Computed values

r2SCAN+U run on CaCeAlO4 (space group I4mm) finished: shear modulus = 91 GPa, Young's modulus = 232 GPa